Calculated properties

Compound & Case & Method & Remark & Result \\
\hline
gas-phase reaction Bi(OiPr)3 → BiH(OiPr)2 + Me2CO & - & ωB97M(2)//PBE0-D3(BJ) & not checked against measurements & one-step enthalpy of the transition state relative to the reactants at 298 K 153.6 kJ/mol \\
the reaction Al(CH3)2BrCl* → Al(CH3)BrCl* + CH3* on Al/Sc-terminated Al3Sc(111) & - & r2SCAN+rVV10//rev-vdW-DF2 & this method puts whole depositions too far uphill & ΔE_r (each adsorbed species calculated separately) -0.44 eV \\
gaseous SiF2(NH2) & name: amidodifluorosilicon & r2SCAN-D4//ωB97X-D3(BJ) & not checked against measurements & vertical ionisation energy (VIE) 8.93 eV; IP_ad 7.68 eV; vertical electron affinity EA_v 0.70 eV; adiabatic electron affinity EA_ad 1.46 eV; vertical detachment energy of the anion 2.30 eV \\
PO(ads) on Al3Ta(110) with Al termination & - & optB88-vdW//rev-vdW-DF2 & the same calculation in rev-vdW-DF2 missed its lab check & ΔE_f (vs. H2O(g), PH3(g), H2(g)) -1.11 eV \\